{"formula": "Hf2Co3Ga", "sg": "R-3m", "xc": "r2SCAN", "density of states within about 0.2 eV of the Fermi energy [states/eV per atom]": 0.771}
{"formula": "Ru₈Pt", "sg": "I4/mmm", "xc": "WC", "density of states within about 0.2 eV of the Fermi energy [states/eV per atom]": 1.060}
{"formula": "InCdLi₂", "sg": "F4̄3m", "xc": "r2SCAN", "density of states within about 0.2 eV of the Fermi energy [states/eV per atom]": 0.247, "average band velocity magnitude at EF [10⁵ m/s]": 11.33}
{"formula": "BiSnInAu₃", "sg": "R3", "xc": "r2SCAN", "density of states within about 0.2 eV of the Fermi energy [states/eV per atom]": 0.398}